Simulation summary

Zn substituting for Ga (site 2 of 4) in Ca3Ga8 [Immm] (6.25% Zn) was studied in r2SCAN+SOC, where its DOS within ~0.4 eV of E_F equals 0.314 states/eV per atom.
Within r2SCAN, a substitutional Zn impurity at the Si site (Zn(Si)) (next to 4 Pd and 4 Pt) in Pt₂Pd₂GeSi [Cm] (1 out of 6) is found to have a DOS within ~0.4 eV of E_F of 0.348 states/eV per atom.
A neutral missing Al atom (V(Al)) (next to 11 Al and 1 Cu) in CuAl₄ [Immm] (cell size N_atoms = 35) was studied in PBEsol, where its DOS within ~0.4 eV of E_F equals 0.388 states/eV per atom.
A substitutional N impurity at the O site (N(O)) in CuBiOTe [P4/nmm] (x_N = 25%) was studied in r2SCAN, where its DOS within ~0.4 eV of E_F equals 0.216 states/eV per atom.
WVS₃Se [P3m1] was studied in r2SCAN+D3(BJ)-ATM, where its DOS within ~0.4 eV of E_F equals 0.129 states/eV per atom, its spin polarisation of the electronic states near the Fermi level equals -30.60 % and its highest spin moment of any atom equals 0.859 Bohr magnetons.
Within PBEsol, a neutral Ni vacancy in TiNiSi2 [P4/mmm] (32-atom cell) is found to have a DOS within ~0.4 eV of E_F of 0.474 states/eV per atom.
RuIrO₄ [P4̄2₁m] was studied in PBEsol, where its DOS within ~0.4 eV of E_F equals 0.487 states/eV per atom.
Within r2SCAN, a neutral In interstitial in EuIn2As2 [P63/mmc] (30-atom cell) (remark: doubtful) is found to have a DOS within ~0.4 eV of E_F of 0.378 states/eV per atom and a spin polarisation of the electronic states near the Fermi level of 81.14 %.
A substitutional Sb impurity at the Te site (Sb(Te)) (site 3 of 3) in Ti₄S₂Se₃Te₃ [P3m1] (1 out of 9) was studied in LDA, where its DOS within ~0.4 eV of E_F equals 0.711 states/eV per atom.
Within SCAN, a substitutional Hf impurity at the Ti site (Hf(Ti)) in Sr₂TiTaO₆ [P4/mmm] (1 out of 4) is found to have a DOS within ~0.4 eV of E_F of 0.204 states/eV per atom.
Within optB88-vdW, a neutral missing Al atom (V(Al)) (4-fold site) in PtCuAl₄ [R3̄m] (cell size N_atoms = 24) is found to have a DOS within ~0.4 eV of E_F of 0.326 states/eV per atom.
Pb2Si4C3Ge3 [Cm] was studied in PBEsol+D3(BJ), where its DOS within ~0.4 eV of E_F equals 0.188 states/eV per atom.
W₃Al₂MoN₆ [Cm] was studied in AM05, where its DOS within ~0.4 eV of E_F equals 0.273 states/eV per atom.
Within PBEsol, a neutral C self-interstitial (Cᵢ) in tantalum carbide (TaC) [P6₃mc] (cell size N_atoms = 32) is found to have a DOS within ~0.4 eV of E_F of 0.343 states/eV per atom.
Within WC, fcc Ir [Fm-3m] is found to have a DOS within ~0.4 eV of E_F of 0.936 states/eV per atom.
A neutral missing Ir atom (V(Ir)) in iridium ditelluride (IrTe₂) [P3̄m1] (cell size N_atoms = 27) was studied in LDA, where its DOS within ~0.4 eV of E_F equals 0.593 states/eV per atom.
A neutral Ba vacancy (site 1 of 2) in Ba3TaTi2O9 [P4/mmm] (30-atom cell) was studied in PBE, where its DOS within ~0.4 eV of E_F equals 0.000 states/eV per atom.
A (112̄0) slab of NiAs-type chromium antimonide [P6₃/mmc] (4.0 Å thick film) was studied in PBE, where its DOS within ~0.4 eV of E_F equals 0.525 states/eV per atom, its spin polarisation of the electronic states near the Fermi level equals 62.70 % and its highest spin moment of any atom equals 3.213 Bohr magnetons.
A substitutional Hf impurity at the Ti site (Hf(Ti)) (next to 6 Si, 2 Ti and 4 W) in Ti₂WMoSi₄ [Pmm2] (1 out of 8) was studied in PBEsol, where its DOS within ~0.4 eV of E_F equals 0.452 states/eV per atom.
A substitutional Bi impurity at the Ge site (Bi(Ge)) (next to 2 C) in Ge₃Si₂C [Imm2] (x_Bi = 16.7%) was studied in GFN1-xTB (tight binding), where its DOS within ~0.4 eV of E_F equals 0.212 states/eV per atom.
Within PBE, NaAsH₆ [R3̄m] is found to have a DOS within ~0.4 eV of E_F of 0.060 states/eV per atom.
Within LDA, a substitutional Cd impurity at the Zn site (Cd(Zn)) in Th₂Zn [I4/mcm] (x_Cd = 25%) is found to have a DOS within ~0.4 eV of E_F of 1.171 states/eV per atom.
In substituting for Al in B2 ScAl [Pm-3m] (1 in 16) was studied in PBE, where its DOS within ~0.4 eV of E_F equals 0.538 states/eV per atom.
Co₂PBr [P6̄m2] was studied in r2SCAN (remark: doubtful), where its DOS within ~0.4 eV of E_F equals 0.503 states/eV per atom.